Computed values

tetragonal Sc3CoPt2 (#123) by LDA => magnetic moment per atom 0.04 μ_B/atom
cubic TaMo (#227) by HSE06 => density of states N(E) averaged over approximately E_F ± 0.2 eV 0.647 states/eV per atom, G_VRH 46.87 GPa, Young's modulus (Voigt–Reuss–Hill average) 132.2 GPa, elastic stiffness c11 373.2 GPa, elastic stiffness c12 183.4 GPa, elastic stiffness c44 27.98 GPa
hexagonal ScInO3 (#194) by HSE06 => calculated direct band gap 3.946 eV
trigonal Ti5Ru7 (#164) by PBEsol => density of states N(E) averaged over approximately E_F ± 0.4 eV 1.110 states/eV per atom